Pb_Fe^0 in rhombohedral LiFePb2O6 in R3 (supercell of 40 atoms) was studied in TPSS, where its near-Fermi-level density of states (DOS, window half-width ≈ 0.4 eV) equals 0.223 states/eV per atom, its spin polarization near EF equals -54.93 %, its total spin magnetic moment of the cell equals 3.307 μ_B and its maximum local spin moment equals 1.220 μ_B.
Within r²SCAN+rVV10, I_Se (next to 3 Zr) in trigonal ZrPtSe2Te2 in P3m1 (on 1 of 8 sublattice sites) is found to have a near-Fermi-level density of states (DOS, window half-width ≈ 0.4 eV) of 0.274 states/eV per atom.
orthorhombic MoPt2Si3 in Pmc2_1 was studied in vdW-DF3-opt1, where its near-Fermi-level density of states (DOS, window half-width ≈ 0.4 eV) equals 0.215 states/eV per atom.
B substituting for P (9-fold site) in Mn3Ru3ZnP4 in P-6m2 (1 in 12) was studied in DFT-PBEsol, where its near-Fermi-level density of states (DOS, window half-width ≈ 0.4 eV) equals 0.709 states/eV per atom, its spin polarization near EF equals -0.65 %, its total spin magnetic moment of the cell equals 14.07 μ_B and its maximum local spin moment equals 1.722 μ_B.
trigonal Nb3Mo9S6AsSe17 in P31m was studied in GFN1-xTB (tight binding), where its near-Fermi-level density of states (DOS, window half-width ≈ 0.4 eV) equals 0.469 states/eV per atom.
V_Pd^0 (site 6 of 7) in orthorhombic PtPd14Bi in Amm2 (supercell of 32 atoms) was studied in rev-vdW-DF2, where its near-Fermi-level density of states (DOS, window half-width ≈ 0.4 eV) equals 1.508 states/eV per atom.
Within hybrid DFT (HSE06), rhombohedral Hf2CSn in R3m is found to have a near-Fermi-level density of states (DOS, window half-width ≈ 0.4 eV) of 0.270 states/eV per atom.
Within DFT-PBEsol, a neutral Ge vacancy in Ti2V2GeSi in P4mm (24-atom cell) is found to have a near-Fermi-level density of states (DOS, window half-width ≈ 0.4 eV) of 0.778 states/eV per atom.
Within rVV10, hexagonal ordered ZrBr1.5Cl1.5 in P-62m is found to have a near-Fermi-level density of states (DOS, window half-width ≈ 0.4 eV) of 0.718 states/eV per atom.
Tl_Al (site 2 of 4) in monoclinic ScHf3Al8 in Cm (on 1 of 24 sublattice sites) was studied in hybrid DFT (HSE06), where its near-Fermi-level density of states (DOS, window half-width ≈ 0.4 eV) equals 0.283 states/eV per atom.
Within DFT (r2SCAN), orthorhombic Mn2VCr3W2O16 in Imm2 (remark: not the ground state; doubtful: the average over energy may be far from the value at the Fermi level itself, and can even change the other way) is found to have a near-Fermi-level density of states (DOS, window half-width ≈ 0.4 eV) of 0.218 states/eV per atom.
V_Hf^0 (site 1 of 5) in trigonal Hf5ZrC3N3 in P3m1 (supercell of 36 atoms) was studied in DFT-PBEsol, where its near-Fermi-level density of states (DOS, window half-width ≈ 0.4 eV) equals 0.201 states/eV per atom.
Within HISS, hexagonal CaPtGa in P-6m2 is found to have a near-Fermi-level density of states (DOS, window half-width ≈ 0.4 eV) of 0.440 states/eV per atom.
Within DFT (LDA), monoclinic V10Co in C2/m is found to have a near-Fermi-level density of states (DOS, window half-width ≈ 0.4 eV) of 1.292 states/eV per atom.
Ti_Hf in L21 HfNi2Sn (on 1 of 8 sublattice sites) was studied in MS0, where its near-Fermi-level density of states (DOS, window half-width ≈ 0.4 eV) equals 0.500 states/eV per atom.
Within vdW-DF3-opt2, Zr2RuGa3 in P63/mmc is found to have a near-Fermi-level density of states (DOS, window half-width ≈ 0.4 eV) of 0.733 states/eV per atom.